Crystal	Space group	System	Method	Result
Co3Rh3Al2	P4/mmm	-	r2SCAN	density 8.93 g/cm³; cohesive energy 5.28 eV/atom; states at Fermi level 0.53 per eV per atom
Heusler GeMnPd₂	-	-	r2SCAN	formation energy -0.42 eV per atom
triclinic Ag₃O₁₆S₄(1 0 0) surface	P1̄	-	r2SCAN	adsorption energy of H on an anion -1.83 eV
Be2GeTe4	I-42m	(001) surface	r²SCAN+rVV10	surface energy 0.53 J/m²